Relaxed structures from a DFT study of an ordered monolayer of the carboxylic acid C8H8O2 (R-COOH → RCOO* + H*, R = benzyl, H* on a surface anion) on bare monoclinic HfO2(001)

They can include metastable forms, forms that only their symmetry keeps from distorting, and reference structures, such as a clean host or a free molecule. Many lattices were held, and may come from another functional. Learned potentials proposed many of the starting structures, and made any amorphous part.

A slab (16 C, 16 H, 16 Hf and 36 O atoms), relaxed in rev-vdW-DF2 with the first 12 atoms held:
84
Lattice="-5.0895 5.1842 0 -5.0895 -5.1842 0 0 0 36" pbc="T T F"
O -6.136 -1.498 1
O -6.136 3.686 1
O -8.889 1.035 1.263
O -3.799 1.035 1.263
Hf -7.373 -0.235 1.895
Hf -2.283 -0.235 1.895
Hf -4.983 -2.785 2.099
Hf -4.983 2.399 2.099
O -8.629 -1.515 2.667
O -3.539 -1.515 2.667
O -6.546 1.299 2.998
O -1.456 1.299 2.998
O -6.242 -1.22 3.573
O -6.242 3.964 3.573
O -4.222 -3.579 4.002
O -4.222 1.606 4.002
Hf -7.702 -2.374 4.464
Hf -2.612 -2.374 4.464
Hf -5.43 0.22 4.829
Hf -0.34 0.22 4.829
O -8.926 -0.998 5.281
O -3.837 -0.998 5.281
O -6.997 1.305 5.748
O -1.908 1.305 5.748
O -6.569 -1.336 6.158
O -1.48 -1.336 6.158
O -4.657 -4.227 6.687
O -4.657 0.957 6.687
Hf -8.103 -0.23 7.106
Hf -3.014 -0.23 7.106
Hf -5.868 -2.812 7.469
Hf -5.868 2.373 7.469
O -4.219 -1.656 7.907
O -4.219 3.529 7.908
O -7.407 1.3 8.39
O -2.318 1.301 8.39
O -6.988 -1.234 8.793
O -1.898 -1.234 8.794
O -5.084 -3.596 9.316
O -5.083 1.588 9.316
Hf -3.446 -2.44 9.752
Hf -3.446 2.745 9.752
Hf -6.229 0.176 10.122
Hf -1.14 0.177 10.123
O -4.601 -0.981 10.553
O -4.602 4.203 10.554
H -8.738 0.222 10.868
H -3.648 0.223 10.869
O -8.038 0.961 10.884
O -2.947 0.961 10.885
O -7.054 -1.811 11.341
O -1.965 -1.814 11.342
O -5.799 -3.624 11.9
O -5.799 1.557 11.899
C -6.232 -2.46 12.128
C -6.233 2.72 12.128
H -5.306 -0.797 13.044
H -5.304 4.38 13.046
H -7.622 0.295 13.314
H -2.52 0.301 13.32
C -5.768 -1.742 13.374
C -5.77 3.436 13.376
H -4.979 -2.348 13.842
H -4.983 2.828 13.844
C -7.728 -0.346 14.193
C -2.633 -0.344 14.196
C -1.789 -1.451 14.364
C -6.876 -1.447 14.365
H -9.368 0.799 14.992
H -4.266 0.811 14.997
C -8.714 -0.064 15.139
C -3.619 -0.059 15.141
C -7.04 -2.26 15.494
C -7.05 2.917 15.489
H -6.382 -3.122 15.637
H -6.399 2.05 15.63
C -8.87 -0.876 16.265
C -3.782 -0.874 16.263
C -8.03 -1.978 16.438
C -2.951 -1.983 16.433
H -4.561 -0.651 16.997
H -4.56 4.528 16.998
H -3.071 -2.634 17.303
H -3.055 2.558 17.311

A slab (16 C, 16 H, 16 Hf and 36 O atoms), relaxed in rev-vdW-DF2 with the first 12 atoms held:
84
Lattice="5.0895 0 0 0 10.3684 0 0 0 36" pbc="T T F"
O 4.043 3.686 1
O 4.043 8.87 1
O 1.29 1.035 1.263
O 1.29 6.219 1.263
Hf 2.806 4.949 1.895
Hf 2.806 10.133 1.895
Hf 0.106 2.399 2.099
Hf 0.106 7.583 2.099
O 1.55 3.67 2.667
O 1.55 8.854 2.667
O 3.633 1.3 2.998
O 3.633 6.484 2.998
O 3.936 3.966 3.574
O 3.936 9.15 3.575
O 0.867 1.607 4.003
O 0.867 6.791 4.003
Hf 2.476 2.812 4.464
Hf 2.476 7.996 4.464
Hf 4.748 0.222 4.829
Hf 4.748 5.406 4.829
O 1.251 4.188 5.281
O 1.251 9.372 5.281
O 3.18 1.307 5.749
O 3.18 6.491 5.749
O 3.608 3.851 6.158
O 3.608 9.035 6.159
O 0.431 0.958 6.688
O 0.431 6.142 6.688
Hf 2.075 4.956 7.105
Hf 2.075 10.141 7.105
Hf 4.311 2.375 7.469
Hf 4.311 7.559 7.469
O 0.87 3.53 7.907
O 0.869 8.715 7.907
O 2.771 1.304 8.391
O 2.77 6.488 8.391
O 3.19 3.954 8.793
O 3.189 9.138 8.794
O 0.006 1.592 9.317
O 0.005 6.776 9.316
Hf 1.643 2.75 9.752
Hf 1.641 7.933 9.751
Hf 3.948 0.181 10.121
Hf 3.947 5.364 10.123
O 0.488 4.208 10.553
O 0.487 9.392 10.554
H 1.439 0.227 10.866
O 2.14 0.965 10.886
H 1.439 5.41 10.867
O 2.139 6.15 10.885
O 3.125 3.378 11.34
O 3.121 8.561 11.341
O 4.377 1.563 11.9
O 4.376 6.748 11.897
C 3.947 2.729 12.126
C 3.943 7.912 12.126
H 4.873 4.393 13.042
H 4.871 9.575 13.039
H 2.538 0.285 13.302
H 2.595 5.514 13.333
C 4.411 3.448 13.373
C 4.409 8.631 13.371
H 0.11 2.842 13.842
H 0.109 8.024 13.838
C 2.467 4.858 14.198
C 2.441 10.018 14.187
C 3.299 3.741 14.358
C 3.302 8.925 14.363
H 0.793 0.786 14.983
H 0.835 6.015 14.999
C 1.472 5.138 15.136
C 1.455 10.298 15.134
C 3.107 2.909 15.469
C 3.149 8.121 15.5
H 3.748 2.033 15.603
H 3.815 7.265 15.647
C 1.288 4.306 16.243
C 1.31 9.493 16.266
C 2.107 3.186 16.404
C 2.16 8.4 16.445
H 0.501 4.523 16.97
H 0.53 9.712 17
H 1.969 2.522 17.261
H 2.054 7.757 17.323

A slab (16 C, 16 H, 16 Hf and 36 O atoms), relaxed in rev-vdW-DF2 with the first 12 atoms held:
84
Lattice="10.179 0 0 0 5.1842 0 0 0 36" pbc="T T F"
O 4.043 3.686 1
O 9.132 3.686 1
O 1.29 1.035 1.263
O 6.38 1.035 1.263
Hf 2.806 4.949 1.895
Hf 7.896 4.949 1.895
Hf 0.106 2.399 2.099
Hf 5.196 2.399 2.099
O 1.55 3.67 2.667
O 6.64 3.67 2.667
O 3.633 1.3 2.998
O 8.723 1.3 2.998
O 3.935 3.966 3.576
O 9.026 3.965 3.574
O 0.869 1.604 3.999
O 5.956 1.608 4.003
Hf 2.475 2.812 4.466
Hf 7.565 2.813 4.465
Hf 4.748 0.223 4.83
Hf 9.838 0.222 4.828
O 1.247 4.183 5.288
O 6.341 4.191 5.281
O 3.181 1.308 5.749
O 8.272 1.307 5.746
O 3.605 3.852 6.162
O 8.697 3.851 6.159
O 0.437 0.969 6.681
O 5.52 0.96 6.687
Hf 2.073 4.96 7.11
Hf 7.165 4.96 7.107
Hf 4.31 2.377 7.47
Hf 9.402 2.378 7.469
O 0.859 3.549 7.928
O 5.959 3.533 7.905
O 2.771 1.307 8.394
O 7.858 1.316 8.381
O 3.187 3.956 8.798
O 8.281 3.96 8.796
O 0.015 1.58 9.309
O 5.096 1.591 9.315
Hf 6.735 2.743 9.743
Hf 1.638 2.754 9.764
Hf 3.948 0.182 10.123
Hf 9.056 0.172 10.13
O 5.574 4.207 10.544
O 0.48 4.193 10.594
H 6.533 0.207 10.84
H 1.442 0.233 10.896
O 7.236 0.945 10.869
O 2.141 0.97 10.89
O 8.191 3.345 11.347
O 3.121 3.394 11.346
O 9.47 1.548 11.893
O 4.384 1.589 11.905
C 3.949 2.752 12.134
C 8.952 2.667 12.166
H 4.922 4.402 13.012
H 2.458 0.248 13.138
H 7.373 1.083 13.269
C 4.42 3.485 13.373
C 9.168 3.233 13.543
H 8.982 4.32 13.534
H 0.048 3.082 13.817
H 5.178 2.859 13.864
C 2.427 4.905 14.094
C 7.434 1.479 14.287
C 3.328 3.862 14.358
C 8.271 2.565 14.581
H 0.803 0.929 14.841
H 5.997 0.055 15.045
C 1.493 0.107 15.057
C 6.644 0.902 15.288
C 3.256 3.199 15.59
H 3.949 2.38 15.801
C 8.284 3.07 15.89
H 8.917 3.929 16.125
C 1.445 4.642 16.293
C 6.674 1.402 16.59
C 2.321 3.587 16.554
C 7.496 2.494 16.886
H 0.728 4.963 17.054
H 6.056 0.947 17.367
H 2.284 3.064 17.512
H 7.52 2.905 17.898

A slab (16 C, 16 H, 16 Hf and 36 O atoms), relaxed in rev-vdW-DF2 with the first 12 atoms held:
84
Lattice="-5.0895 5.1842 0 -5.0895 -5.1842 0 0 0 36" pbc="T T F"
O -6.136 -1.498 1
O -6.136 3.686 1
O -8.889 1.035 1.263
O -3.799 1.035 1.263
Hf -7.373 -0.235 1.895
Hf -2.283 -0.235 1.895
Hf -4.983 -2.785 2.099
Hf -4.983 2.399 2.099
O -8.629 -1.515 2.667
O -3.539 -1.515 2.667
O -6.546 1.299 2.998
O -1.456 1.299 2.998
O -6.236 -1.214 3.564
O -6.236 3.97 3.564
O -4.237 -3.564 4.028
O -4.237 1.62 4.027
Hf -7.686 -2.387 4.455
Hf -2.597 -2.387 4.455
Hf -5.43 0.208 4.838
Hf -0.34 0.207 4.838
O -8.899 -0.978 5.251
O -3.81 -0.978 5.251
O -7.009 1.284 5.747
O -1.92 1.283 5.746
O -6.55 -1.372 6.13
O -1.46 -1.373 6.13
O -4.702 -4.298 6.76
O -4.702 0.886 6.76
Hf -8.093 -0.254 7.077
Hf -3.003 -0.253 7.076
Hf -5.855 -2.798 7.49
Hf -5.856 2.386 7.49
O -4.167 -1.73 7.838
O -4.168 3.453 7.838
O -7.425 1.287 8.383
O -2.334 1.287 8.381
O -6.956 -1.229 8.733
O -1.866 -1.23 8.734
O -5.176 -3.421 9.491
O -5.177 1.762 9.49
Hf -3.399 -2.47 9.746
Hf -3.399 2.714 9.744
Hf -6.368 0.229 10.084
Hf -1.277 0.23 10.083
O -4.518 -0.816 10.441
O -4.516 4.369 10.439
H -9.004 -0.098 10.824
H -3.915 -0.098 10.824
O -7.919 1.174 10.902
O -2.829 1.173 10.9
O -7.182 -1.473 11.254
O -2.092 -1.471 11.256
C -6.766 -1.1 12.441
C -1.671 -1.094 12.441
O -6.069 -0.058 12.496
O -0.974 -0.052 12.489
H -7.255 2.212 13.258
H -2.165 2.202 13.253
C -7.194 -1.94 13.611
C -2.095 -1.93 13.615
H -8.236 -1.63 13.831
H -3.134 -1.612 13.84
H -5.126 -3.537 14.34
H -5.175 1.599 14.368
C -6.328 -1.811 14.836
C -6.313 3.376 14.834
C -5.287 -2.723 15.056
C -5.305 2.43 15.069
H -7.364 -0.081 15.604
H -2.192 -0.027 15.574
C -6.548 -0.791 15.768
C -1.404 -0.765 15.75
C -4.478 -2.61 16.189
C -4.494 2.53 16.202
H -3.667 -3.325 16.352
H -3.711 1.787 16.377
C -5.743 -0.68 16.903
C -5.686 4.517 16.884
C -4.704 -1.589 17.115
C -4.682 3.573 17.112
H -5.925 0.124 17.62
H -0.748 0.154 17.589
H -4.068 -1.502 17.999
H -4.044 3.65 17.995

A slab (16 C, 16 H, 24 Hf and 52 O atoms), relaxed in rev-vdW-DF2 with the first 18 atoms held:
108
Lattice="-10.179 5.1842 0 -5.0895 -5.1842 0 0 0 36" pbc="T T F"
O -11.226 -1.498 1
O -6.136 -1.498 1
O -11.226 3.686 1
O -13.978 1.035 1.263
O -8.889 1.035 1.263
O -3.799 1.035 1.263
Hf -12.462 -0.235 1.895
Hf -7.373 -0.235 1.895
Hf -2.283 -0.235 1.895
Hf -4.983 -2.785 2.099
Hf -10.072 2.399 2.099
Hf -4.983 2.399 2.099
O -8.629 -1.515 2.667
O -3.539 -1.515 2.667
O -8.629 3.67 2.667
O -6.546 -3.885 2.998
O -11.635 1.299 2.998
O -6.546 1.299 2.998
O -11.338 -1.215 3.558
O -6.24 -1.234 3.583
O -11.344 3.969 3.587
O -4.209 -3.614 3.988
O -9.301 1.599 3.964
O -4.198 1.57 3.988
Hf -7.706 2.81 4.448
Hf -7.7 -2.384 4.477
Hf -2.608 -2.404 4.47
Hf -5.437 -4.964 4.848
Hf -10.526 0.243 4.811
Hf -5.409 0.202 4.821
O -8.941 -0.997 5.264
O -8.973 4.137 5.342
O -3.887 -1.11 5.364
O -6.958 1.296 5.683
O -7.005 -3.907 5.76
O -12.096 1.289 5.751
O -11.671 -1.331 6.102
O -6.595 -1.364 6.188
O -1.48 -1.346 6.17
O -9.696 1.066 6.596
O -4.622 -4.152 6.696
O -4.619 0.968 6.654
Hf -3.045 -0.3 7.121
Hf -13.198 -0.247 7.11
Hf -8.098 -0.163 7.051
Hf -5.814 2.425 7.405
Hf -5.905 -2.84 7.538
Hf -10.919 2.414 7.543
O -9.34 -1.496 7.896
O -9.339 3.655 8.118
O -4.493 -1.404 8.173
O -7.37 1.36 8.248
O -7.487 -3.921 8.352
O -12.504 1.258 8.402
O -11.964 -1.309 8.679
O -1.919 -1.353 8.759
O -6.98 -1.247 8.879
O -9.997 1.491 9.219
O -4.989 1.681 9.295
O -5.133 -3.694 9.389
Hf -8.328 2.564 9.694
Hf -8.655 -2.147 9.802
Hf -3.411 -2.61 9.876
Hf -5.573 -0.112 9.882
Hf -11.312 0.16 10.037
Hf -1.678 0.357 10.108
O -3.647 -0.602 10.464
O -9.761 -0.874 10.775
O -7.176 1.092 10.773
O -7.617 -3.325 11.021
O -12.789 -1.055 10.984
O -12.287 1.623 10.986
O -10.813 4.357 11.454
O -9.553 2.512 11.6
O -5.976 -0.992 11.746
H -7.466 0.825 11.669
O -4.565 -2.748 11.801
H -13.258 -0.753 11.779
C -10.427 3.289 12.074
C -5.452 -2.018 12.329
H -3.105 -0.82 12.779
H -8.459 -1.776 12.919
H -11.75 2.161 13.19
C -11.015 2.954 13.43
H -6.382 -3.374 13.62
C -5.922 -2.373 13.721
C -2.688 -0.526 13.745
C -8.164 -1.218 13.81
H -10.049 -0.19 13.945
H -10.216 2.478 14.018
H -4.253 0.908 14.121
C -1.504 -1.122 14.205
H -5.02 -2.513 14.341
C -6.887 -1.409 14.357
C -9.063 -0.327 14.397
C -3.337 0.45 14.502
C -0.979 -0.706 15.435
C -6.536 -0.703 15.513
C -8.703 0.376 15.551
C -2.816 0.843 15.738
H -10.233 4.026 15.807
H -5.545 -0.848 15.952
H -9.411 1.063 16.022
C -7.438 0.183 16.109
C -1.631 0.268 16.199
H -3.321 1.613 16.327
H -7.15 0.723 17.015
H -1.208 0.577 17.157

A slab (16 C, 16 H, 24 Hf and 52 O atoms), relaxed in rev-vdW-DF2 with the first 18 atoms held:
108
Lattice="-10.179 5.1842 0 -5.0895 -5.1842 0 0 0 36" pbc="T T F"
O -11.226 -1.498 1
O -6.136 -1.498 1
O -11.226 3.686 1
O -13.978 1.035 1.263
O -8.889 1.035 1.263
O -3.799 1.035 1.263
Hf -12.462 -0.235 1.895
Hf -7.373 -0.235 1.895
Hf -2.283 -0.235 1.895
Hf -4.983 -2.785 2.099
Hf -10.072 2.399 2.099
Hf -4.983 2.399 2.099
O -8.629 -1.515 2.667
O -3.539 -1.515 2.667
O -8.629 3.67 2.667
O -6.546 -3.885 2.998
O -11.635 1.299 2.998
O -6.546 1.299 2.998
O -11.328 -1.21 3.55
O -6.239 -1.221 3.588
O -11.339 3.96 3.583
O -4.227 -3.59 4.005
O -9.305 1.607 3.978
O -4.229 1.612 4.033
Hf -7.692 2.807 4.438
Hf -7.696 -2.377 4.481
Hf -2.611 -2.394 4.47
Hf -5.441 -4.974 4.842
Hf -10.525 0.241 4.811
Hf -5.413 0.201 4.839
O -8.915 -0.965 5.258
O -3.837 -1.021 5.299
O -8.94 4.155 5.292
O -12.11 1.278 5.739
O -6.974 1.297 5.703
O -7.012 -3.899 5.763
O -11.639 -1.346 6.092
O -6.585 -1.368 6.199
O -1.482 -1.362 6.185
O -9.73 1.029 6.646
O -4.672 -4.248 6.691
O -4.693 0.884 6.773
Hf -8.082 -0.143 7.046
Hf -13.17 -0.215 7.063
Hf -3.061 -0.341 7.155
Hf -5.811 2.439 7.433
Hf -5.917 -2.894 7.502
Hf -10.919 2.427 7.568
O -4.265 -1.781 7.903
O -9.266 -1.552 7.877
O -9.305 3.639 8.015
O -7.375 1.376 8.281
O -7.545 -3.91 8.386
O -12.49 1.268 8.404
O -11.972 -1.229 8.647
O -1.894 -1.322 8.829
O -6.878 -1.216 8.935
O -10.005 1.58 9.309
O -5.164 -3.753 9.397
O -5.16 1.859 9.466
Hf -8.326 2.704 9.654
Hf -3.503 -2.56 9.828
Hf -8.638 -2.154 9.81
Hf -11.328 0.221 10.044
Hf -5.848 0.094 10.084
Hf -1.655 0.36 10.117
O -3.925 -0.557 10.245
O -9.589 -0.701 10.732
O -9.96 3.837 10.785
O -7.591 1.105 10.889
O -7.637 -3.334 11.032
H -8.324 0.424 11.033
O -12.362 1.631 10.962
O -12.42 -1.282 11.089
O -4.676 -2.67 11.757
O -6.071 -0.889 11.916
C -10.616 3.739 11.884
H -12.723 -1.198 12.015
O -1.429 -0.654 12.06
C -5.518 -1.967 12.376
H -10 1.801 12.526
C -10.191 2.79 12.973
H -3.551 -0.904 13.533
H -14.557 0.199 13.598
H -6.235 -3.426 13.736
H -11.032 2.681 13.676
C -8.936 3.278 13.678
C -5.905 -2.373 13.778
H -8.078 1.299 13.837
C -13.818 -0.539 13.924
H -6.775 -1.771 14.089
C -7.947 2.361 14.064
C -3.654 -1.408 14.498
C -12.647 -0.099 14.547
H -12.506 0.969 14.725
C -6.779 2.801 14.687
C -4.768 -2.213 14.771
C -11.67 -1.02 14.929
H -6.011 2.076 14.967
H -1.777 -0.626 15.214
C -2.641 -1.255 15.449
H -10.75 -0.677 15.407
C -4.842 -2.863 16.011
H -5.703 -3.501 16.234
C -2.725 -1.902 16.683
C -3.831 -2.709 16.961
H -1.93 -1.783 17.423
H -3.904 -3.228 17.919

A slab (16 C, 16 H, 24 Hf and 52 O atoms), relaxed in rev-vdW-DF2 with the first 18 atoms held:
108
Lattice="-10.179 5.1842 0 -5.0895 -5.1842 0 0 0 36" pbc="T T F"
O -11.226 -1.498 1
O -6.136 -1.498 1
O -11.226 3.686 1
O -13.978 1.035 1.263
O -8.889 1.035 1.263
O -3.799 1.035 1.263
Hf -12.462 -0.235 1.895
Hf -7.373 -0.235 1.895
Hf -2.283 -0.235 1.895
Hf -4.983 -2.785 2.099
Hf -10.072 2.399 2.099
Hf -4.983 2.399 2.099
O -8.629 -1.515 2.667
O -3.539 -1.515 2.667
O -8.629 3.67 2.667
O -6.546 -3.885 2.998
O -11.635 1.299 2.998
O -6.546 1.299 2.998
O -11.324 -1.224 3.57
O -6.245 -1.218 3.585
O -11.334 3.976 3.569
O -4.235 -3.562 4.01
O -9.312 1.605 4.015
O -4.223 1.598 4.002
Hf -7.693 -2.396 4.467
Hf -2.615 -2.372 4.453
Hf -7.689 2.801 4.462
Hf -5.445 -4.95 4.829
Hf -10.51 0.205 4.832
Hf -5.422 0.213 4.838
O -8.905 4.229 5.228
O -8.923 -1.026 5.295
O -3.839 -1.008 5.293
O -7.016 -3.896 5.739
O -12.086 1.301 5.732
O -6.992 1.283 5.746
O -1.481 -1.341 6.133
O -11.653 -1.362 6.152
O -6.554 -1.366 6.192
O -4.684 -4.233 6.73
O -9.767 0.922 6.707
O -4.638 0.952 6.708
Hf -8.1 -0.26 7.104
Hf -13.211 -0.239 7.055
Hf -2.998 -0.242 7.119
Hf -10.981 2.38 7.425
Hf -5.834 2.361 7.496
Hf -5.832 -2.775 7.556
O -9.318 3.498 7.773
O -4.158 -1.688 7.947
O -9.355 -1.587 7.977
O -7.34 -3.935 8.392
O -12.519 1.284 8.357
O -7.417 1.269 8.365
O -12.097 -1.283 8.765
O -1.83 -1.275 8.799
O -6.997 -1.23 8.842
O -10.189 1.643 9.341
O -5.067 1.617 9.365
O -5.068 -3.478 9.543
Hf -8.53 2.7 9.624
Hf -3.303 -2.523 9.816
Hf -8.608 -2.326 9.898
Hf -11.296 0.143 9.977
Hf -1.292 0.282 10.117
Hf -6.326 0.277 10.158
O -4.492 -0.898 10.542
O -9.489 4.315 10.491
O -9.939 -1.058 10.705
H -13.989 -0.169 10.902
O -2.787 1.272 10.923
O -7.562 1.642 10.938
H -3.921 -0.222 11.003
O -12.733 1.067 10.961
O -2.029 -1.458 11.356
O -7.343 -1.282 11.386
C -1.367 -1.1 12.431
O -0.835 0.041 12.421
C -6.841 -0.898 12.531
O -6.027 0.06 12.49
H -11.148 2.13 13.119
H -4.257 1.91 13.167
H -13.474 1.371 13.262
H -6.675 2.301 13.508
H -7.057 -2.677 13.633
C -11.387 3.111 13.562
C -9.683 -2.353 13.651
C -7.265 -1.603 13.785
C -11.047 -2.136 13.856
C -3.421 -3.167 14.135
C -8.744 -1.396 14.052
H -10.532 3.447 14.168
C -2.453 -2.195 14.421
C -11.48 -0.966 14.483
H -6.645 -1.229 14.611
H -5.266 -4.088 14.737
H -12.546 -0.792 14.654
C -9.184 -0.224 14.682
C -10.546 -0.016 14.907
C -4.525 -3.321 14.975
H -8.453 0.523 15.006
H -10.883 0.886 15.424
C -2.625 -1.36 15.531
H -1.872 -0.599 15.759
C -4.682 -2.499 16.093
C -3.735 -1.509 16.364
H -5.543 -2.627 16.753
H -3.854 -0.858 17.232
